[r²SCAN] Ca4Co2NiC5 (space group C2/m): mean Bader basin volume V_Bader of Ca = 13.7 Å3, mean Bader basin volume V_Bader of Co = 19.1 Å3, mean Bader basin volume V_Bader of Ni = 18.5 Å3, mean Bader basin volume V_Bader of C = 14.9 Å3
[r²SCAN] La3AgAl3Si2 (space group P-62m): B_0 = 73 GPa